Crystal  Symmetry  Case  Theory  Remark  Result
hydroxylated m-ZrO₂(-111) slab with 4.5 bridge-bonded OH per nm² of surface  -  F atom (bonded to C; accepting an H bond from O; one of 3 alike) of intact adsorbed hexafluorobutadiene, surface concentration Γ = 0.75 nm⁻²  PBEsol ΔSCF on r2SCAN+rVV10 geometries  its lab check passed, but had no case like this; less sure, as electrons probably drifted into a level that the hole pulls down  F 1s binding energy (referenced to the vacuum level of the adsorbate-free surface, calibrated to one measured line) 691.41 eV
initially bare α-Al2O3(0001), then modified (O replaced by 2 Cl: 2.9 per nm²)  -  recoil ejection of AlCl from the surface, kick along the outward normal to the group fragment of 1 Al and 1 Cl as a whole with ligands that it shared with its neighbours, which has 3 Al-O and 1 Cl-Al bonds to the surface and whose Al lies 2.31 Å below the highest atom, 1.37 nm² cell at 0 K  r2SCAN molecular dynamics  not checked against measurements  outward kinetic energy left to the fragment of 1 Al and 1 Cl once it has escaped (estimated after a recoil of 23.86 eV) 6.78 eV; outward kinetic energy left to the fragment of 1 Al and 1 Cl once it has escaped (estimated after a recoil of 26.68 eV) 10.64 eV
hydroxylated α-cristobalite SiO₂(101) (single silanols, 4.9 OH/nm²)  -  band of the bend of OH bonded to Si and Zr (one mode per cell) at the reacting site after the step Zr-O-H* + HfCl4 → Zr-O-HfCl3* + HCl (earlier: ZrCl4 binds at O-H and loses Cl as HCl, then H2O replaces the grafted group's Cl with OH, releasing HCl (three times)), 1.6 nm² supercell  rev-vdW-DF2  such values missed their lab check in r2SCAN+rVV10; the product may have lower forms  harmonic normal-mode frequency 1081 1/cm
monoclinic hafnium oxide  P2₁/c, #14  W–vacancy defect pair (W_Hf–V_Hf), spin state with total moment 0 μB for defect charge -2 and 1 μB for defect charge -3  DD-r2SCAN  the host also self-traps holes; such values missed their lab check  vertical PL energy, valence band hole captured by the defect at q = -3 3.26 eV; optical ionization energy (vertical) for hole detrapping from charge -2 5.28 eV
clean hexagonal La₂O₃(0001) surface  -  reaction La* + 3 HCl(g) + NH3(g) → La vacancy holding 3 H + LaCl3(NH3)(g) at a top La atom (originally bonded to 6 O), surface unit cell of 1.20 nm²  r2SCAN+rVV10  not checked against measurements; the last uptake includes an O atom's return to its site  total reaction energy per atom removed -2.28 eV
inward diffusion of N at the ferromagnetic Co(0001) surface  -  the most weakly bound atom of an adsorbed layer of 10.5 N atoms/nm² (5 per cell), with the others left on the surface, from its most stable site up to 2.15 Å deep to that 2.15 to 4.3 Å deep  rev-vdW-DF2  not checked against measurements; metastable, as a structure with another adatom moved lies lower  overall activation energy (no ZPE) 1.34 eV; ZPE-corrected barrier minus uncorrected barrier -0.01 eV; preexponential factor A at 300 °C 6.8e+12 s⁻¹
4H-silicon carbide  P6₃mc, #186  Be at the C position, 4H polytype, charge -1, C1 but nearly C3v symmetry, atom: the defect's Be, with 4 Si as neighbours  r2SCAN meta-GGA  -  largest eigenvalue of the on-site force-constant matrix (all other atoms held fixed) 22.1 eV/Å²; intermediate principal value of the onsite force-constant tensor Φii (all other atoms clamped) 19.8 eV/Å²; minimum principal value of the onsite force-constant tensor Φii (all other atoms clamped) 14.6 eV/Å²
β-Si3N4(0001) with 6.0 NH2 and 6.0 NH per nm²  -  reaction N-Zr(NMe2)3* + NH3 → N-Zr(NH2)(NMe2)2* + HNMe2 (co-reactant's ligand exchange; following N-H* + Zr(NMe2)4 → N-Zr(NMe2)3* + HNMe2; the grafted Zr is bonded to one NH and one NH2 of the surface), 1.50 nm² cell  transition-state theory on r2SCAN+rVV10  this method missed its lab check on barriers  log10 of the reaction rate per free site in s⁻¹ from the gas at 1 Torr and 100 °C -1.6; log10 of the reaction rate per free site in s⁻¹ from the gas at 1 Torr and 200 °C -1.0; log10 of the reaction rate per free site in s⁻¹ from the gas at 1 Torr and 300 °C -0.6; log10 of the reaction rate per free site in s⁻¹ from the gas at 1 Torr and 400 °C -0.3; log₁₀ of the first-order rate constant for reaction from the adsorbed state, in s⁻¹, at 100 °C 0.7; log₁₀ of the first-order rate constant for reaction from the adsorbed state, in s⁻¹, at 200 °C 3.1
short-circuited Ru(0001)/ZrO₂(100)/Ru(0001) capacitor with a tetragonal (P42/nmc) film  -  8 cation planes thick, clamped to the polar phase's lattice, pseudocubic indices, fourfold axis in the plane along the polar phase's long axis, hcp Ru strained to fit the film, abrupt single-domain model  PBEsol with a finer k-mesh on r2SCAN+rVV10 geometries  the same calculation in HSE06 missed its lab check; the electrode is strained by up to 5.5%; the film's middle turned polar  n-type Schottky barrier height ΦBn (mean of the two interfaces) 1.27 eV; hole Schottky barrier φp (top and bottom interface average) 2.56 eV
aqueous-phase hydrolysis of the Si-O linkage by H₃O⁺ in the Si(OSiH₃)₂(OH)-OH cluster representing SiO₂  -  3 additional explicit water molecules, 1 M etchant, associative mechanism  B3LYP-D4/C-PCM  this method missed its lab check; probably too high, as the hydronium must stay beside the bond  ΔG at 25 °C from the lower to the upper of the two points defining the ωB97M-V barrier 76.1 kJ/mol
reaction MoHCp(CO)3* → MoCp(CO)3* + H* on Mo(110) precovered with 9.1 NH per nm²  -  1.75 nm² surface supercell  harmonic transition-state theory on RPBE//rev-vdW-DF2  the layer has a lower arrangement that the search missed; no saddle was found on the path; may be too fast, as any rise to the separated fragments isn't counted  log10 of the unblocked reaction probability per gas-surface encounter at 300 °C (no blocking by the layer) -1.5
gas-phase proton-transfer reaction SiCl(CH₃)₃ + HI → SiClI(CH₃)₂ + CH₄  -  -  transition-state theory with Eckart tunneling on r2SCAN-D4//ωB97X-D3(BJ)  the same calculation in ωB97M-V missed its lab check on rates  common logarithm of the high-pressure limiting rate coefficient in cm³ molecule⁻¹ s⁻¹ at 100 °C -32.4; common logarithm of the high-pressure limiting rate coefficient in cm³ molecule⁻¹ s⁻¹ at 200 °C -28.4; common logarithm of the high-pressure limiting rate coefficient in cm³ molecule⁻¹ s⁻¹ at 300 °C -25.7; common logarithm of the high-pressure limiting rate coefficient in cm³ molecule⁻¹ s⁻¹ at 400 °C -23.9
MoB-type tungsten monoboride  -  -  r2SCAN meta-GGA  not checked against measurements  ħ²ω_p² (Drude, E ∥ a) 39.9 eV²; squared Drude plasma frequency (ħω_p)² along c 24.6 eV²
aluminum nitride  -  Ru at the Al position, charge -1, spin 1, about C3v symmetry, nucleus: Al with 4 N at 1.88 to 1.90 Å, 5.41 Å from the atom with the most spin, mean of 3 alike  r2SCAN on HSE06 geometries  the ground state is unsure  ²⁷Al CQ 2.07 MHz; atomic spin population (Voronoi partitioning) 0.001 electrons
In-Zn-O in the amorphous phase (In:Zn at. ratio 1:5)  -  Zn atom (bonded to 4 O; 3.40 Å from the defect) at an O vacancy holding one H (charge +1; as H on metal; the missing O was bonded to 4 Zn; nearest metals Zn at 1.9 Å, Zn at 2.0 Å, Zn at 2.2 Å, Zn at 2.3 Å and Zn at 2.7 Å)  LAK on r2SCAN geometries  such values missed their lab check; a learned potential made the glass; the sign means little, as η is near 1  ⁶⁷Zn quadrupole coupling C_Q (eQV_zz/h) 22.1 MHz
In-Ga-O in the amorphous phase (In:Ga at. ratio 1:2)  -  O atom (bonded to 1 In and 2 Ga; 2.72 Å from the defect) at an O vacancy holding two H (charge +2; as one H on metal and a hydroxyl; the missing O was bonded to 3 Ga; nearest metals Ga at 1.8 Å, Ga at 2.3 Å, Ga at 2.7 Å, Ga at 3.0 Å and Ga at 3.0 Å)  r2SCAN meta-GGA  such values missed their lab check; a learned potential made the glass  ¹⁷O quadrupole coupling C_Q (eQV_zz/h) 4.51 MHz; EFG asymmetry parameter η 0.28
the transition state in the aqueous cleavage of the W-O bond of WO2(OH)-OWO2OH (a cluster model of WO3) by acid hydrolysis with H3O⁺  -  2 further explicit waters, etchant at 1 mol/L, hydrolysis; at this point: W-O breaks  ωB97M-V/SMD//B3LYP-D4  -  bond order (Wiberg) of the W–O linkage to the departing fragment 0.04; IAO partial charge of the central W 2.16 e; IAO partial charge of the leaving oxygen atom -0.67 e
the reaction 1/2 [RuCl2(CO)3]2(g) + 2/3 AlH3(N(CH3)3)(g) → Ru(s) + 2/3 AlCl3(g) + 2/3 N(CH3)3(g) + 3 CO(g) + H2(g)  -  -  RPBE//rev-vdW-DF2  this method missed its lab check, putting depositions too far uphill  ΔE_elec of reaction 0.58 eV; free energy change of the reaction at 200 °C, 1 bar of each gas -2.50 eV; free energy change of the reaction at 300 °C, 1 bar of each gas -3.08 eV; free energy change of the reaction at 400 °C, 1 bar of each gas -3.66 eV
homogeneous gas reaction in which RuH₂Cl₂ and SiH₄ swap ligands to yield RuH₃Cl and SiH₃Cl  -  -  ωB97X-D3(BJ)  a species has a lower, rearranged form; a species is a high-lying singlet, not what would really form  interatomic distance R(Ru-H) of the newly created bond in the first product 1.52 Å; Mayer bond order of the first product's new ruthenium–hydrogen bond 0.82; net atomic charge of Ru in the first product by Hirshfeld partitioning 0.36 e
bare bixbyite In2O3(111)  -  C atom (bonded to 2 H, C and S) of intact adsorbed EtSH, coverage 0.56 per nm²  HSE06 ΔSCF on r2SCAN+rVV10 geometries  not checked against measurements; at best metastable, as a reacted form is lower  ΔBE(C 1s) relative to C bonded to 2 H, C and S in gaseous C2H5SH -0.22 eV
a-InGaZnO₄ (low density, 5.53 g/cc)  -  Ga atom (bonded to 4 O; 2.26 Å from the defect) at interstitial H (charge +1; as a hydroxyl; nearest metals Ga at 2.3 Å, Zn at 2.3 Å, Zn at 2.7 Å, Ga at 2.8 Å and In at 3.0 Å)  r2SCAN meta-GGA  such values missed their lab check; a learned potential made the glass  ⁷¹Ga quadrupole coupling constant (C_Q) 21.1 MHz; EFG asymmetry parameter η 0.66
Pt(CH3)2(cod) adsorbed on Pt(111)  -  cod: 1,5-cyclooctadiene  optB88-vdW//rev-vdW-DF2  the same calculation in rev-vdW-DF2 missed its lab check on binding energies  free energy of adsorption with harmonic vibrational contributions at 200 °C and 10 Pa -0.73 eV; free energy of adsorption with harmonic vibrational contributions at 300 °C and 10 Pa -0.43 eV; free energy of adsorption with harmonic vibrational contributions at 400 °C and 10 Pa -0.13 eV
trinickel silicide  Pm-3m, #221  P hopping between interstitial positions, P kicks out Ni and takes its lattice site en route  RPBE on rescaled r2SCAN geometries  not checked against measurements; the small cell strains the interstitial, raising its energy; the small cell strains the saddle, raising its energy; one hop wasn't confirmed by a DFT saddle, so a barrier may be higher  activation barrier for 3D migration neglecting zero-point vibrational energy 0.50 eV; energy barrier to diffusion in 3D with zero-point vibrational energy from r2SCAN 0.47 eV
BN  F-43m  C on B's site next to a vacancy of N, charge +1, spin 1/2, about C3v symmetry, nucleus: N with 4 B at 1.52 to 1.57 Å, 4.09 Å from the atom with the most spin, mean of 3 alike  r2SCAN on HSE06 geometries  -  quadrupolar coupling constant CQ for nitrogen-14 0.28 MHz; atomic spin population (Voronoi partitioning) 0.015 electrons